DFT results

GLLB-SC run on ordered GaSe₀.₅S₀.₅ (P6̄m2, hexagonal), -3.6% biaxial (0001) strain at constant perpendicular cell length finished: calculated band gap = 2.55 eV
PET-OMat-S (machine-learned potential) run on Al2AsSb (Pmn21), on the lattice of Ga2AsSb finished: bulk modulus K = 56 GPa